Computed values

Crystal & Symmetry & expt. & Functional & Remark & Result \\
\hline
SrTa2Sb2O9 & Fmm2 & - & DFT (PBEsol) & - & elastic shear modulus 63 GPa; Young's modulus of elasticity 151 GPa \\
Pm-3m MgAu(110) on Ia-3 Y2O3(110) & - & - & r²SCAN+rVV10 & this method failed a lab check: work of separation & interface separation energy 1.16 J/m2 \\
MgF$_2$ (110)/Ag$_2$BaSnS$_4$ (001) interface & - & - & r²SCAN+rVV10 & - & interface separation energy 0.358 J/m2; closest atomic contact across the interface 2.26 Å; potential step due to the interface dipole 0.181 eV \\
1L-MgAl$_2$S$_4$/1L-MgAl$_2$Se$_4$ & - & - & r²SCAN+rVV10 with HSE06 band edges & this method failed a lab check: barrier for holes & VBO (MgAl$_2$Se$_4$ − MgAl$_2$S$_4$) 0.574 eV \\
CdP$_2$ (100) grown on SrTiO$_3$ (110) & - & - & r²SCAN+rVV10 with HSE06 band edges & - & VBO (CdP$_2$ − SrTiO$_3$) 2.47 eV; CBO (CdP$_2$ − SrTiO$_3$) 1.25 eV \\
WSe2 on Mo0.5W0.5Se2 & - & - & r²SCAN+rVV10 with HSE06 band edges & this method failed a lab check: barrier for holes & VBO (Mo$_{0.5}$W$_{0.5}$Se$_2$ − WSe$_2$) -0.190 eV \\
PdTe (10$\bar{1}$0)/Ba$_2$ZnSb$_2$ (010) & - & - & r²SCAN+rVV10 with HSE06 band edges & this method failed a lab check: a barrier's change between two metals on one substrate & E$_c$ − E$_F$ at the interface 0.390 eV; E$_F$ − E$_v$ at the interface 0.225 eV \\
Mo$_3$Ta on top of HfO$_2$ & - & - & r2SCAN meta-GGA & a learned potential made the glass; this method failed a lab check: effective work function on HfO₂ & effective work function 3.88 eV \\
AuIn$_2$ & Fm$\bar{3}$m & density = 10.3 g/cm³ & r2SCAN meta-GGA & - & crystallographic density D$_x$ 9.99 g/cm^3; ΔE vs. competing phases -60 meV/atom; cohesive energy 3.05 eV per atom; N(E$_F$) 0.33 per eV per atom \\
Na (100)/Ba$_2$PdF$_6$ (100) interface & - & - & r²SCAN+rVV10 & - & closest atomic contact across the interface 2.14 Å; potential step due to the interface dipole -2.13 eV \\
Al (111)/Si (111) interface & - & - & r²SCAN+rVV10 & - & closest atomic contact across the interface 2.50 Å; potential step due to the interface dipole -0.576 eV \\
Zr$_2$InN (0001)/TiO$_2$ (110) [P4$_2$/mnm] interface & - & - & r²SCAN+rVV10 & this method failed a lab check: work of separation & interface separation energy 3.60 J/m2 \\